Calculated properties

| Crystal | System | Theory | Remark | log10 of the W(110)/Si3N4 uptake rate ratio at 150 °C |
|---|---|---|---|---|
| bare W(110) versus amorphous Si3N4 with 4.3 NH2 and 4.3 NH per nm² | initial uptake of Mo(CO)6 after the inhibitor benzotriazole (100 Pa; a full layer wherever it stays), precursor at 10 Pa | transition-state theory on optB88-vdW//r2SCAN+rVV10 (no better than guessing on published processes) | r2SCAN+rVV10 missed its lab check on sticking probabilities; first steps on ideal surfaces, not a film's selectivity; one patch of a glass that a learned potential made; the slab has a lower form; this approach missed its lab check on selectivity; uptake on W(110) is rough | 16.1 |